rock-salt TaC (Fm-3m), neutral H interstitial, 32-atom cell by DFT (PBE) => mean density of states in a window of roughly ±0.4 eV centred on EF 0.299 states/eV per atom
diamond-cubic Ge (Fd-3m), Ga substituting for Ge, 1 in 32 by DFT-LDA => mean density of states in a window of roughly ±0.4 eV centred on EF 0.138 states/eV per atom
hafnium titanium nitride HfTiN₂ (Pmmn), neutral Ti-site vacancy, 32-site supercell by DFT (PBE) => mean density of states in a window of roughly ±0.4 eV centred on EF 0.351 states/eV per atom
Hf₂ZrSe₅Te, neutral Zr-on-Se antisite defect (site 4 of 5) in a sheet, 27-site supercell by DFT (PBE) => mean density of states in a window of roughly ±0.4 eV centred on EF 0.381 states/eV per atom
intermetallic IrRh₂Sn (I4/mmm), Ag dopant on an Ir site, 1/8 substitution by rSCAN => mean density of states in a window of roughly ±0.4 eV centred on EF 0.779 states/eV per atom
intermetallic Ti₅Ga₄ (P6₃/mcm), Pb dopant on a Ga site (9-fold site), 1/16 substitution by r2SCAN+rVV10 => mean density of states in a window of roughly ±0.4 eV centred on EF 0.922 states/eV per atom
CoNiSi4 (R-3m), neutral Ni-on-Co antisite, 24-atom cell by DFT-LDA => mean density of states in a window of roughly ±0.4 eV centred on EF 0.179 states/eV per atom
hafnium titanium carbide Hf₃TiC₄ (Pmmm) by DFT (PBE) => mean density of states in a window of roughly ±0.4 eV centred on EF 0.147 states/eV per atom
Zr4CN3 (Pmmm), B substituting for C, 1 in 4 by r2SCAN meta-GGA => mean density of states in a window of roughly ±0.4 eV centred on EF 0.292 states/eV per atom
GaAlPSb (R3m), neutral Ga vacancy, under -2.25% of biaxial strain in the (0001) plane (on the ordered crystal's own axes), 28-atom cell by DFT (PBEsol) => mean density of states in a window of roughly ±0.4 eV centred on EF 0.234 states/eV per atom
intermetallic PdCu₄Al₄Sn (Cm) by DFT (PBE) => mean density of states in a window of roughly ±0.4 eV centred on EF 0.221 states/eV per atom
δ3-molybdenum mononitride, Nb dopant on a Mo site (site 1 of 2), 1/16 substitution by DFT (PBEsol) => mean density of states in a window of roughly ±0.4 eV centred on EF 0.414 states/eV per atom